Simulation summary

RbKSiO3 in C2/m, (001) surface by DFT-r2SCAN -> surface energy σ 0.40 J/m2
(111) Na$_{2}$CaI$_{4}$ surface in Cmmm, #65 by r2SCAN+rVV10 -> surface energy σ 0.29 J/m2
Hf5Si3 in P63/mcm, (10-10) surface by DFT-r2SCAN -> surface energy σ 2.34 J/m2
(22$\bar{1}$) clinopyroxene CaMnSi$_{2}$O$_{6}$ surface by DFT-r2SCAN -> surface energy σ 1.08 J/m2
(112) AgAu$_{7}$Al$_{2}$ surface in I4/mmm, #139 by DFT-r2SCAN -> surface energy σ 0.88 J/m2
(100) Cd$_{2}$Ge$_{2}$AsP$_{3}$ surface in C2, #5 by DFT-r2SCAN -> surface energy σ 0.76 J/m2
(111) D03 trimanganese silicide surface by DFT-r2SCAN -> surface energy σ 1.74 J/m2
YPaO4 in I41/amd, (112) surface by DFT-r2SCAN -> surface energy σ 0.95 J/m2
(001) Sm$_{2}$CoGa$_{8}$ surface in P4/mmm, #123, ISPIN = 1 by DFT-r2SCAN -> surface energy σ 0.73 J/m2
HfTi2MnCo8 in R3m, (10-11) surface by DFT-r2SCAN -> surface energy σ 2.49 J/m2
(111) Li$_{2}$SnGeS$_{4}$ surface in I$\bar{4}$2m, #121 by DFT-r2SCAN -> surface energy σ 0.36 J/m2
(201) Ra$_{4}$Ta$_{4}$O$_{11}$ surface in P4/mmm, #123 by DFT-r2SCAN -> surface energy σ 1.20 J/m2